Simulation summary

* Sc2Pt (Pnma): r2SCAN, with independent particles imaginary refractive index k of the film at 248 nm 2.23, optical constant n of the film at a wavelength of 248 nm 2.27
* NaHg12 (Im-3): r2SCAN, with independent particles imaginary refractive index k of the film at 248 nm 1.94, optical constant n of the film at a wavelength of 248 nm 0.62
* Ca2MnO4 (I4/mmm): r2SCAN with the gap of HSE06, with independent particles imaginary refractive index k of the film at 248 nm 1.31, optical constant n of the film at a wavelength of 248 nm 2.33
* LaCd2Al3 (P6/mmm): r2SCAN, with independent particles imaginary refractive index k of the film at 248 nm 2.69, optical constant n of the film at a wavelength of 248 nm 0.83
* alpha″-Fe8N: r2SCAN, with independent particles imaginary refractive index k of the film at 248 nm 2.38, optical constant n of the film at a wavelength of 248 nm 1.46
* Y4Si3 (I-43d): r2SCAN, with independent particles imaginary refractive index k of the film at 248 nm 2.06, optical constant n of the film at a wavelength of 248 nm 1.92
* Ti2GeN (P63/mmc): r2SCAN, with independent particles imaginary refractive index k of the film at 248 nm 2.23, optical constant n of the film at a wavelength of 248 nm 2.32
* Sr3PrMn2O8 (Amm2): r2SCAN, with independent particles imaginary refractive index k of the film at 248 nm 0.82, optical constant n of the film at a wavelength of 248 nm 2.18
* MnZr4(PO4)6 (R-3): r2SCAN with the gap of HSE06, with independent particles imaginary refractive index k of the film at 248 nm 0.00, optical constant n of the film at a wavelength of 248 nm 1.81
* Fe11Co5 (P4/mmm): r2SCAN, with independent particles imaginary refractive index k of the film at 248 nm 2.60, optical constant n of the film at a wavelength of 248 nm 1.10
* TmCoC (P4_2/mmc): r2SCAN+rVV10, with independent particles imaginary refractive index k of the film at 248 nm 1.35, optical constant n of the film at a wavelength of 248 nm 1.73
* MgV2O6 (P-1): r2SCAN with the gap of HSE06, with independent particles imaginary refractive index k of the film at 248 nm 0.79, optical constant n of the film at a wavelength of 248 nm 2.98
* LiTi2N (P6_3/mmc): r2SCAN, with independent particles imaginary refractive index k of the film at 248 nm 1.70, optical constant n of the film at a wavelength of 248 nm 1.69
* RbBa2IrO6 (P21/c): r2SCAN, with independent particles imaginary refractive index k of the film at 248 nm 0.02, optical constant n of the film at a wavelength of 248 nm 1.98
* SnIrTe (P2_1/c): r2SCAN+rVV10 with the gap of HSE06, with independent particles imaginary refractive index k of the film at 248 nm 2.91, optical constant n of the film at a wavelength of 248 nm 2.55
* LiSrCd4 (P-6m2): r2SCAN, with independent particles imaginary refractive index k of the film at 248 nm 2.01, optical constant n of the film at a wavelength of 248 nm 0.67
* ScZr3 (Pm-3m): r2SCAN+rVV10, with independent particles imaginary refractive index k of the film at 248 nm 2.67, optical constant n of the film at a wavelength of 248 nm 1.19
* Sr5Ir6O18 (Im-3): r2SCAN, with independent particles imaginary refractive index k of the film at 248 nm 0.90, optical constant n of the film at a wavelength of 248 nm 2.24
* Mn3Pd7 (C2/m): r2SCAN, with independent particles imaginary refractive index k of the film at 248 nm 2.20, optical constant n of the film at a wavelength of 248 nm 1.30
* Fe9O10 (P-1): r2SCAN+U with the gap of HSE06, with independent particles imaginary refractive index k of the film at 248 nm 0.68, optical constant n of the film at a wavelength of 248 nm 2.38
* YAuSi (P-62m): r2SCAN, with independent particles imaginary refractive index k of the film at 248 nm 2.15, optical constant n of the film at a wavelength of 248 nm 1.68
* olivine Mn2GeS4: r2SCAN with the gap of HSE06, with independent particles imaginary refractive index k of the film at 248 nm 0.98, optical constant n of the film at a wavelength of 248 nm 2.90
* Ag2HgSiS4 (I-42m): r2SCAN+rVV10 with the gap of HSE06, with independent particles imaginary refractive index k of the film at 248 nm 1.07, optical constant n of the film at a wavelength of 248 nm 2.80
* Cu2Mg(PO4)2 (P1): r2SCAN+U with the gap of HSE06, with independent particles imaginary refractive index k of the film at 248 nm 0.35, optical constant n of the film at a wavelength of 248 nm 1.73
* FeAlTiO5 (Cmc2_1): r2SCAN+U with the gap of HSE06, with independent particles imaginary refractive index k of the film at 248 nm 0.63, optical constant n of the film at a wavelength of 248 nm 2.70
* Fe2O(SO4)2 (Cmce): r2SCAN+U with the gap of HSE06, with independent particles imaginary refractive index k of the film at 248 nm 0.82, optical constant n of the film at a wavelength of 248 nm 2.27
* SrMn(SeO3)2 (P21/c): r2SCAN+U with the gap of HSE06, with independent particles imaginary refractive index k of the film at 248 nm 0.07, optical constant n of the film at a wavelength of 248 nm 2.09
* ScZnIn (P-62m): r2SCAN, with independent particles imaginary refractive index k of the film at 248 nm 2.92, optical constant n of the film at a wavelength of 248 nm 1.45
* Ir2Si (Pnma): r2SCAN, with independent particles imaginary refractive index k of the film at 248 nm 2.19, optical constant n of the film at a wavelength of 248 nm 2.53
* Sc3As2 (Pnma): r2SCAN, with independent particles imaginary refractive index k of the film at 248 nm 2.08, optical constant n of the film at a wavelength of 248 nm 2.23
* Sc2MgGa2 (P4/mbm): r2SCAN, with independent particles imaginary refractive index k of the film at 248 nm 2.43, optical constant n of the film at a wavelength of 248 nm 2.24
* Zr2ZnN (P6_3/mmc): r2SCAN, with independent particles imaginary refractive index k of the film at 248 nm 1.44, optical constant n of the film at a wavelength of 248 nm 2.14